Simulation summary

[GGA-PBEsol] MoPt5Cu4 (P4/mmm): ΔHf = -0.2 eV per atom
[HSE06 hybrid DFT] In4GaN2As3 (Cm) (remark: doubtful: it includes the strain energy of another functional's geometry): ΔHf = 0.0 eV per atom
[GGA-PBEsol] RuPdSi (P4/nmm): ΔHf = -0.3 eV per atom
[PET-OMat-S (machine-learned potential)] CdSn4Se5 (R-3m): ΔHf = -0.4 eV per atom
[r2SCAN meta-GGA] BaSnCl4 (P4/mmm): ΔHf = -2.0 eV per atom
[WC] Sr2NiF6 (P-3m1) (remark: doubtful: it includes the strain energy of another functional's geometry): ΔHf = -3.1 eV per atom
[GGA-PBEsol] Ca2ZnTe3 (Immm): ΔHf = -1.1 eV per atom
[GGA-PBEsol] Cd2GeSe4 (Aem2) (remark: doubtful: it relaxed to a cell whose proportions differ from the given one's by over 8%): ΔHf = -0.4 eV per atom
[HSE06 hybrid DFT] Mg3HfAu4 (P4/mmm): ΔHf = -0.5 eV per atom
[GGA-PBEsol] K2N2Cl (C2/m): ΔHf = -0.9 eV per atom
[MACE-MPA-0 (machine-learned potential)] Zr2PtNiGe2 (R3m): ΔHf = -0.9 eV per atom
[r2SCAN meta-GGA] Ge3SeTe2 (Pmmn): ΔHf = 0.0 eV per atom
[MACE-MPA-0 (machine-learned potential)] ordered Sr0.5Ca0.5PbS2 (Imma): ΔHf = -1.3 eV per atom
[MS-PBEl] SrSe4 (C2/c) (remark: doubtful: it includes the strain energy of another functional's geometry): ΔHf = -0.7 eV per atom
[MACE-MPA-0 (machine-learned potential)] GaBiSe2 (C2/c): ΔHf = -0.3 eV per atom
[PET-OMat-S (machine-learned potential)] Hf4PbC2Se (P-6m2): ΔHf = -0.9 eV per atom